Calculated properties

TiTa3O6 in R-3, phosphorus-for-oxygen substitution (4-fold site), substitution level 1/24 | r2SCAN | ΔE_sub 5.52 eV
Ta2V2C3 in P-1, zirconium-for-tantalum substitution, substitution level 1/10 | PBEsol | ΔE_sub -0.32 eV
stannite-type Cu2ZnGeSe4, sodium-for-copper substitution, substitution level 1/8 | HSE06 | ΔE_sub -0.76 eV
AgCd2TlS4 in I-42m, chlorine-for-sulfur substitution, substitution level 1/16 | PBEsol | ΔE_sub -0.22 eV
tetradymite-type Sb2SeTe2 in R-3m, Mo substituting for Sb, 1 in 14 | HSE06 (remark: doubtful: it includes the strain energy of another functional's geometry) | ΔE_sub -0.18 eV
wurtzite CdS, tungsten-for-cadmium substitution, substitution level 1/18 | PBEsol (remark: doubtful) | ΔE_sub 4.01 eV
CaScZn4 in F-43m, zirconium-for-scandium substitution, substitution level 1/4 | PBEsol | ΔE_sub 0.52 eV
TaNbW2 in F-43m, lead-for-niobium substitution, substitution level 1/8 | MS0 (remark: doubtful: it includes the strain energy of another functional's geometry) | ΔE_sub 2.67 eV
Cs2Ni3S4 in P63/mmc, lithium-for-nickel substitution, substitution level 1/12 | HSE06 (remark: doubtful: it includes the strain energy of another functional's geometry) | ΔE_sub 0.71 eV
Sn5Ge3O8 in Pmm2, antimony-for-tin substitution (site 4 of 5), substitution level 1/10 | rev-vdW-DF2 (remark: doubtful: two programs disagree under rev-vdW-DF2) | ΔE_sub 1.33 eV
In2Al5Sb7 in I-4m2, silicon-for-aluminum substitution (site 3 of 3), substitution level 1/10 | PET-OMAD-S (machine-learned potential) | ΔE_sub 0.89 eV
MnCo5Ge3 in P63/mcm, nickel-for-cobalt substitution (11-fold site), substitution level 1/20 | BEEF-vdW (remark: not the ground state; doubtful: it includes the strain energy of another functional's geometry) | ΔE_sub -0.01 eV
Hf3TiS8 in P2, Bi substituting for Hf (site 2 of 3), 1 in 6 | r2SCAN | ΔE_sub 5.12 eV
HfPdZn4 in P6/mmm, lithium-for-zinc substitution, substitution level 1/24 | HSE06 | ΔE_sub 0.18 eV
TiNiCuZn in F-43m, cadmium-for-copper substitution, substitution level 1/8 | HSE06 | ΔE_sub 0.84 eV
LaPtSn2 in P21/m, Bi substituting for Sn (site 1 of 3), 1 in 16 | N12 (remark: doubtful: it includes the strain energy of another functional's geometry) | ΔE_sub 0.56 eV